Computed values

PBE0-D3(BJ)//ωB97X-D3(BJ) gives the gas-phase dissociative ionization e⁻ + GeH2MeCl → GeHMeCl + H⁺ + 2 e⁻ (remark: not checked against measurements) a 0 K thermochemical limit for the reaction of 17.02 eV. CCSD(T)//ωB97X-D3(BJ) predicts that the gas-phase ion-pair formation e⁻ + InMe → In⁺ + CH3⁻ + e⁻ (remark: not checked against measurements) has a 0 K thermochemical limit for the reaction of 7.90 eV.